DFT results

The (001) facet of Co4Pd3 in I4/mmm was studied in r2SCAN meta-GGA, where its work function Φ equals 4.82 eV.

The (11-20) facet of ErPbH in P-6m2 was studied in r2SCAN+rVV10, where its work function Φ equals 3.34 eV.

The (101) facet of Sm2Ir3Ge5 in Ibam was studied in r2SCAN meta-GGA, where its work function Φ equals 4.23 eV.

The (001) facet of Pd4AgTe in P21/m was studied in r2SCAN+rVV10, where its work function Φ equals 4.61 eV.

Within r2SCAN meta-GGA, the (11-20) facet of Y3ZnIn2 in P-3m1 is found to have a work function Φ of 3.67 eV.

The (112) surface of Ti3Pd5 in P4/mmm was studied in r2SCAN meta-GGA, where its work function Φ equals 4.04 eV.

The (023) facet of YSc2O4 in Cmcm was studied in r2SCAN meta-GGA, where its work function Φ equals 3.53 eV.

Within r2SCAN meta-GGA, the (001) facet of FeCo2B in Pnma is found to have a work function Φ of 4.57 eV.